Calculated properties

PSe₄Y (P1̄); r2SCAN+D3(BJ)-ATM; CBM effective mass: 0.70 mₑ
F₇SrTa(010) surface (P2₁/m), film 7.2 angstroms in thickness; HSE06 hybrid DFT; mean NN distance: 2.010 Å; vertical distance between the film's topmost and bottommost nuclei: 7.308 Å; separation of the closest pair of atoms: 1.851 Å